DFT results

formula, system, functional, remark, NQCC C_Q for ¹⁷O [MHz], electric field gradient asymmetry parameter
reduced-density amorphous InGaZnO₄ (ρ = 4.75 g cm⁻³), "O atom (bonded to 1 In, 1 Ga and 2 Zn; 3.47 Å from the defect) at interstitial H (charge +1; as a hydroxyl; nearest metals Zn at 2.4 Å, Ga at 2.5 Å, Ga at 2.6 Å, In at 2.8 Å and In at 3.0 Å)", r2SCAN, such values missed their lab check; a learned potential made the glass; includes a lasting rearrangement of the glass, -2.39, 0.18